Within r2SCAN+rVV10 with HSE06 band edges, the cobalt interstitial (Co_i) in stibnite Sb2S3 (at the chemical-potential limit giving the lowest formation energy, Δμ(Co) = -0.69 eV (elemental reference)) (remark: a lower state may be missing; an unsure finite-size correction; not checked against measurements) is found to have a formation energy at the VBM for charge state -5 of 8.54 eV.
Within BEEF-vdW on rescaled rev-vdW-DF2 geometries, atomic O adsorbed as a layer on the Al-terminated (100) face of RuAl (oxygen coverage 5.6 nm⁻²) (remark: the same calculation in rev-vdW-DF2 missed its lab check on pure metals) is found to have a layer adsorption energy per O atom, referenced to H2O(g) minus H2(g), exothermic negative of -1.11 eV.
near-interfacial O_i defect in an a-Al2O3/a-In3GaZn2O8 stack (d = 2.9 Å from interface 2 (a-Al2O3 side), Al_2In_1 neighbour shell at q = +2, Al_2Zn_1 at q = -2) was studied in hybrid DFT (HSE06) (remark: one site in one model; a metastable level; includes a wider rearrangement of the stack; not converged with the cell's size; its depth differs with its charge; this method missed its lab check), where its ε(-1/-2) − E_VBM, a-In3GaZn2O8 equals 0.87 eV, its energy from the -1/-2 transition level up to the amorphous In3GaZn2O8 CBM equals 1.39 eV, its ε(-1/-2) − E_VBM, a-Al2O3 equals 1.34 eV and its energy from the -1/-2 transition level up to the amorphous Al2O3 CBM equals 4.09 eV.
The gallium-sodium pair (Ga_Mg–Na_Mg) in MgO [No. 225] (charge -1, spin 1/2, about C2v symmetry, nucleus: Mg with 6 O at 2.07 to 2.14 Å, 4.15 Å from the atom with the most spin, mean of 2 alike) was studied in PBEsol on HSE06 geometries (remark: this charge is never the stable one), where its ²⁵Mg quadrupolar coupling constant C_Q equals -1.35 MHz and its local spin population from Voronoi analysis equals 0.010 electrons.
Within rev-vdW-DF2 on r2SCAN+rVV10 geometries, one CH4 molecule in a-TiSi2O6 (remark: not checked against measurements; a learned potential made the glass; in some cells a lower path may be missing) is found to have a median permeation barrier over 5 cells (highest point on the lowest-barrier path through the glass, relative to the free gas) of 1.91 eV.
The carbon self-interstitial (C_i) in beta-SiC (3C polytype, charge +2, D2d symmetry, atom: the defect's C, with 1 C and 2 Si as neighbours) was studied in DFT (r2SCAN), where its Einstein frequency along the stiffest axis (all other atoms fixed) equals 1272 cm-1, its Einstein wavenumber along the intermediate principal axis (all other atoms fixed) equals 666 cm-1 and its Einstein-oscillator wavenumber ν̃_E for one atom vibrating along its axis of smallest force constant in an otherwise rigid lattice equals 421 cm-1.
Within r2SCAN+rVV10, the reaction O-H* + O-AlMe2* → (O)2AlMe* + CH4 (later ligand exchange; following O-H* + AlMe3 → O-AlMe2* + CH4; the grafted Al is bonded to one O and one OH of the surface) on hydroxylated hexagonal La2O3(0001), with 10.0 OH per nm² (1.20 nm² cell) (remark: this method missed its lab check on barriers; may be largely strain; other bonds change too) is found to have an energy barrier of 1.16 eV and an activation energy of the reverse reaction starting from the adsorbed products of 1.34 eV.
an excess Bi atom dissolved in porous OSG (SiCOH) at two methyl groups per three Si (E_F halfway between the valence and conduction band edges) was studied in HSE06 on r2SCAN geometries (remark: not checked against measurements; the glass is a bond-switching model), where its equilibrium charge state equals 0.00 e.
Within r2SCAN ΔSCF on r2SCAN+rVV10 geometries, a C atom (in C5H5; bonded to H and 2 C; one of 3 alike) of reacted MgCp2 (turned into C10H10ClMg (with Cl from the slab, on Cl and Si)) on (2×1)-reconstructed Si0.5Ge0.5(100) with each dimer atom capped by a single Cl (at a coverage of 0.82/nm²) (remark: its lab check passed, but had no case like this; one random arrangement of the alloy; other products may be lower; less sure, as electrons probably drifted into a level that the hole pulls down) is found to have a binding energy E_b of the carbon 1s level with respect to the vacuum level of the surface without adsorbates (calibrated to one measured line) of 289.70 eV.
Within PBEsol ΔSCF on r2SCAN+rVV10 geometries, a C atom (bonded to 3 H and C; 2.7 Å above the adsorbate-free surface's top heavy atom) of intact adsorbed W(NtBu)2(NMe2)2 on clean C54-TiSi2(001) (at a coverage of 0.64/nm²) (remark: not checked against measurements; the thin slab distorts; the surface is metastable, as it has a lower form; partly dissociated, with a bond stretched by over 18%; a bond of the surface opens) is found to have a core-level C 1s binding-energy shift (relative to C bonded to 3 H and C in gaseous W(NtBu)2(NMe2)2, after adding the adsorbate-free surface's work function) of -1.12 eV.
Within r2SCAN with semicore states, an In atom (bonded to 6 O at 2.09 to 2.52 Å) in In-Ga-Zn oxide (amorphous, 4:1:1 metal atomic ratio) (defect-free, melt-quenched sample 5) (remark: such values missed their lab check, which had only other elements; a learned potential made the glass; the sign means little, as η is near 1) is found to have a ¹¹⁵In NQCC (C_Q) of -203 MHz.
gaseous Te(SiMe3)2 (name: bis(trimethylsilyl)tellurium) was studied in binary-encounter-Bethe (BEB) theory on G0W0 levels//ωB97X-D3(BJ) (remark: not checked against measurements), where its k_ion (Maxwellian electrons, k_BT = 2 eV) equals 1.7e-15 m³/s, its k_ion (Maxwellian electrons, k_BT = 3 eV) equals 1.1e-14 m³/s, its k_ion (Maxwellian electrons, k_BT = 5 eV) equals 5.8e-14 m³/s and its k_ion (Maxwellian electrons, k_BT = 10 eV) equals 2.6e-13 m³/s.
gaseous TiCp(OH)3 (name: (cyclopentadienyl)trihydroxotitanium) was studied in G0W0@ωB97X-D3(BJ)//ωB97X-D3(BJ) (remark: not checked against measurements), where its E_B of occupied level 13 (numbered from the HOMO, degenerate levels grouped) equals 22.9 eV, its E_B of occupied level 14 (numbered from the HOMO, degenerate levels grouped) equals 27.4 eV and its E_B of occupied level 15 (numbered from the HOMO, degenerate levels grouped) equals 29.5 eV.
Within DFT (r2SCAN), the lithium-nitrogen pair (Li_Zn–N_O) in InGaZnO4 [No. 10] (ordered cation arrangement, at the O site with 2 Ga and 2 Zn nearest neighbours, mean distance 2.03 Å, net magnetization 2 μB in charge state +2 and 1 μB in charge state +1, metastable structure in charge state +2) (remark: one charge is never the lowest (negative U); one charge would lose its carrier to a band; such energies were too low in their lab check) is found to have an E_em^vert (e⁻ capture, initial q = +2) of 0.50 eV and a vertical excitation energy from the VBM to the defect level, initial charge state +2 of 1.29 eV.
Within r2SCAN-D4//ωB97X-D3(BJ), the gas-phase reaction of Cp2WH2 with BCl3 to give Cp2W(H)Cl and BHCl2 (remark: not checked against measurements) is found to have a heat of reaction ΔH at 298 K of 10.3 kJ mol⁻¹.
An O atom (bonded to 2 In, 1 Ga and 1 Zn; 3.75 Å from the defect) at an O vacancy (charge 0; the missing O was bonded to 2 In, 1 Ga and 1 Zn; nearest metals Ga at 2.2 Å, Zn at 2.2 Å, In at 2.3 Å, In at 2.6 Å and In at 3.0 Å) in amorphous In-Ga-Zn oxide (In:Ga:Zn = 2:1:1) was studied in LAK on r2SCAN geometries (remark: such values missed their lab check; a learned potential made the glass; includes a lasting rearrangement of the glass), where its ¹⁷O NMR quadrupolar coupling parameter C_Q equals -1.96 MHz.
Cl diffusion along the Σ7 (321)[-111] symmetric tilt grain boundary in fcc Rh was studied in RPBE (remark: the same calculation in r2SCAN missed its lab check), where its energy of substitutional Cl relative to the lowest-energy Cl configuration there equals 0.00 eV, its relative stability of the Cl_Rh–V_Rh pair (energy above the most stable Cl state there) equals 0.10 eV and its ΔE_int for Cl (interstitial or interstitialcy, relative to the most stable Cl state there) equals 1.27 eV.
Within LAK ΔSCF on r2SCAN geometries, a Zn atom (neighbours O at 1.95, 1.99, 2.04 and 2.07 Å; nearest metal Zn at 2.81 Å; 2.44 Å from the defect) at interstitial H (charge +1; as a hydroxyl; nearest metals Zn at 2.4 Å, Zn at 2.4 Å, Zn at 2.5 Å, Zn at 2.5 Å and In at 3.0 Å) in amorphous In-Zn oxide (In:Zn = 1:3) (remark: not checked against measurements; a learned potential made the glass; includes a lasting rearrangement of the glass; without the cell's charged background, about 0.2 eV higher per unit of positive charge) is found to have a Zn 2p binding energy relative to the average for zinc in the defect-free film of 0.13 eV.
Within HSE06-D3(BJ)//r2SCAN+rVV10, the reaction H2O(g) → OH* + H* (dissociative adsorption; OH goes to the In atom and H to the As atom) at a threefold atom at the trench's edge and the dimer atom that it bears (bare In and bare As) on clean InAs(001)-β2(2×4) (2.96 nm² cell) (remark: not checked against measurements) is found to have a ΔE_ads before reaction (negative if bound) of -0.77 eV and a ΔE_rxn from the separated reactants to the product of -0.14 eV.
Within DFT (r2SCAN), Al3Sc [No. 221] (L1₂, sheared along [001] on (110), normal and other shear stresses relaxed) is found to have a strain perpendicular to the slip plane at a shear strain of 21% of 2.3 %.
The defect pair of interstitial oxygen and off-center chlorine substituting for ruthenium in Ru [No. 194] (supercell size: 96 sites) was studied in DFT (r2SCAN) (remark: not checked against measurements; may include binding to the vacancy beside Cl; the interaction reaches far, so further shells and periodic images may matter; only an order of magnitude, with no vibrational entropy), where its equilibrium log₁₀[c_pair/(c_1 c_2)] in dilute solution at 100 °C (c_1 and c_2 for unpaired atoms, all concentrations per host atom) equals 19.0 and its equilibrium log₁₀[c_pair/(c_1 c_2)] in dilute solution at 400 °C (c_1 and c_2 for unpaired atoms, all concentrations per host atom) equals 10.4.
Within transition-state theory on rev-vdW-DF2 with r2SCAN+rVV10's prefactor, the H monomer on monolayer MoTe2 (remark: the same calculation in r2SCAN+rVV10 missed its lab check on barriers; the program warned about an electronic state) is found to have an adatom hop rate per path along the easy diffusion direction at 25 °C of 1.1e-06 s⁻¹, an adatom hop rate per path along the easy diffusion direction at 100 °C of 0.0074 s⁻¹, an adatom hop rate per path along the easy diffusion direction at 250 °C of 180 s⁻¹ and an adatom hop rate per path along the easy diffusion direction at 400 °C of 49000 s⁻¹.
the reaction Ti(N(CH3)2)2Cl2* → Ti(N(CH3)2)2Cl* + Cl* on Al-terminated γ-TiAl(110) precovered with 3.7 N(CH3)2 per nm² (supercell area of 1.37 nm²) was studied in harmonic transition-state theory on RPBE//rev-vdW-DF2 (remark: may include the slab's own magnetism; the program warned about an electronic state; the layer rearranges into a higher form than its reference, and a lower one may exist; may be too fast, as any rise to the separated fragments isn't counted; the reactant is unbound in this method, so this means little), where its log10(k_f/s⁻¹) at 200 °C equals -26.0, its log10(k_f/s⁻¹) at 300 °C equals -20.0 and its log10(k_f/s⁻¹) at 400 °C equals -15.8.
Within RPBE on rescaled r2SCAN geometries, the complex of substitutional Ru_Mo with off-centre F_Mo in Mo [No. 229] (108-site supercell, pair separation 3.45 Å, lattice-site separation 2.73 Å, no common host neighbors, F coordinated by 5 Mo) (remark: the same calculation in r2SCAN missed its lab check on indium's pairs in Cu and Ag; may include binding to the vacancy beside F) is found to have an E_b (positive if bound) of 0.372 eV.
N on O's site in amorphous Ga-Zn oxide (Ga:Zn = 5:1) (at an O site originally bonded to Ga at 1.81 Å, Ga at 1.92 Å, Zn at 2.02 Å) was studied in HISS (remark: a learned potential made the glass; not checked against measurements, and a related check on crystals missed; one site in one model), where its trap depth E_c − E_t (−/+) equals 2.06 eV and its trap level E_t − E_v (−/+) equals 2.38 eV.
The band of the bend of CH bonded to two C and Mg (the 4th highest in wavenumber of 4 such; 3 modes per cell) at the reacting site after the step O-SiMe3* + MgCp2 → O-Mg(C5H5)* + Si(C5H5)Me3 (earlier: SiMe3(NMe2) binds at O-H and loses NMe2 as HNMe2) on α-cristobalite SiO2(101) with 4.9 single silanols per nm² (1.6 nm² cell) was studied in DFT (PBEsol) (remark: not checked against measurements; the product may have lower forms; rough, from few k-points), where its IR band intensity per simulation cell (sum over both field directions parallel to the surface) equals 87 km/mol.
the aqueous oxidation of the Si-Si bond of Si(OSiH3)(SiH3)(OH)-SiH3 (a cluster model of silicon with oxygen) by peracetic acid (3 extra explicit H2O, [etchant] = 1 M, multistep oxidation pathway) was studied in ωB97M-V/SMD//B3LYP-D4 (remark: this method missed its lab check; no saddle was found, so a constrained structure stands in for it), where its TS1 electronic energy relative to the free reactants (Si-O bond forms) equals -3.0 kJ mol⁻¹.
An O atom (bonded to 3 In and 1 Zn; 3.65 Å from the defect) at an O vacancy holding two H (charge +2; as one H on metal and a hydroxyl; the missing O was bonded to 1 In and 2 Zn; nearest metals Zn at 1.7 Å, In at 2.1 Å, Zn at 2.5 Å, In at 3.4 Å and In at 3.5 Å) in amorphous ternary oxide containing indium and zinc in a mole ratio of 2 to 1 was studied in DFT (r2SCAN) (remark: not checked against measurements; a learned potential made the glass; without the cell's charged background, about 0.2 eV higher per unit of positive charge; with the core hole its sign may differ), where its O 1s binding energy shift in the initial-state approximation, relative to the O mean in the pristine film equals 0.41 eV and its initial-state O 1s core-level binding energy shift relative to the same atom in the defect-free structure equals 0.02 eV.
Pd on Ga's site in zinc-blende GaP [F-43m] (net spin 2 μB at charge +1 and 3 μB at charge 0) was studied in HISS (remark: the spin is unsure; such values missed their lab check), where its PL band width W(0 K) for electron capture by the +1 state equals 0.15 eV.
Within PBE0-D3(BJ)/SMD//B3LYP-D4, the reaction of Si(OH)3-OH with the HF2⁻ ion in water that breaks the Si-O bond (associative attack at 1 molar etchant, with 2 more water molecules included explicitly) (remark: this method missed its lab check) is found to have a Gibbs free energy barrier at 25 °C (largest rise from the reactants or any preceding minimum) of 48.2 kJ mol⁻¹ and a log10 k (Eyring, per bond, k in s⁻¹, 25 °C, 1 M etchant) of 4.4.
cyclo[CCHCHCHCH] adsorbed on Si-terminated MnP-type RhSi(011) (axes b < a < c) precovered with 15.2 Si per nm² (supercell area of 1.58 nm²) was studied in optB88-vdW//rev-vdW-DF2 (remark: the same calculation in rev-vdW-DF2 missed its lab check on clean surfaces), where its E_f (vs. CH4(g), H2(g)) equals 5.14 eV and its ΔE_ads relative to the clean surface (positive = weaker adsorption) equals -0.41 eV.
An O atom (neighbours Zn at 1.96 Å (which has 4 O), Ga at 2.03 Å (5 O), In at 2.11 Å (6 O), In at 2.29 Å (5 O); 2.42 Å from the defect) at interstitial H (charge -1; as H on metal; nearest metals Ga at 1.7 Å, Zn at 2.2 Å, In at 2.2 Å, Zn at 2.8 Å and In at 3.1 Å) in In-Ga-Zn oxide (amorphous, 1:1:2 metal atomic ratio) was studied in LAK ΔSCF on r2SCAN geometries (remark: not checked against measurements; a learned potential made the glass; usually not the lowest form at this charge; without the cell's charged background, about 0.2 eV higher per unit of positive charge), where its O 1s binding energy relative to the average for oxygen in the defect-free film equals -0.56 eV.